| formula | space group | case | functional | remark | specific surface energy [J/m^2] |
|---|---|---|---|---|---|
| (11-20)-oriented Hf4InC2Sb surface | P-6m2 | 6.7 Å film | DFT-LDA | doubtful: it includes the strain energy of another functional's geometry | 2.34 |
| Sr2UCu2S5 | C2/m | (010) surface, 7.8 Å film | MACE-MPA-0 (machine-learned potential) | - | 0.64 |